First-principles data

Formula; Symmetry; Case; Method; Plasma energy of the free electrons [eV]
Pd6SnTe2; I4mm; -; r2SCAN, from the optical spectrum; 3.46
AcTe3S; P21/m; -; r2SCAN+rVV10, from the optical spectrum; 5.73
CaAuZn; Pnma; wavelength: 633, thickness: 10; r2SCAN, from the optical spectrum; 5.05
Lu3B2N2; R-3m; -; r2SCAN, from the optical spectrum; 3.10
LuRh6Ge4; P-6m2; -; r2SCAN, from the optical spectrum; 3.18
TiNbS4; P2/m; -; r2SCAN, from the optical spectrum; 3.29
Li7Zn5Ge3; Fmm2; -; r2SCAN, from the optical spectrum; 4.53
KBa(BH4)2; R-3m; -; r2SCAN+rVV10, from the optical spectrum; 2.77
NaW2O6; P4/m; -; r2SCAN, from the optical spectrum; 3.70
KTh2Se4S2; Immm; -; r2SCAN+rVV10, from the optical spectrum; 4.22
MgAg5Zn4; C2/m; -; r2SCAN, from the optical spectrum; 5.18
KSbTe; Cmme; -; r2SCAN+rVV10, from the optical spectrum; 6.15